Simulation summary

We ran r²SCAN+rVV10 on the (010) facet of Y<sub>6</sub>SbTe<sub>3</sub>S<sub>2</sub> (C2/m, no. 12) (film thickness 6.2 Å) and found that its E<sub>vac</sub> − E<sub>F</sub> is 2.69 eV.
When the (110) facet of RhMgSb (F-43m, no. 216) (film thickness 13.1 Å) is calculated with r²SCAN+SOC, the E<sub>vac</sub> − E<sub>F</sub> is 4.18 eV.
We ran HISS on the (110) surface of MgY2Sc (P4mm) (7.4 Å film) and found that its E<sub>vac</sub> − E<sub>F</sub> is 2.97 eV.
When the (100) surface of HfMn2P2 (I4/mmm) (3.8 Å film) is calculated with GGA-PBEsol, the E<sub>vac</sub> − E<sub>F</sub> is 4.58 eV.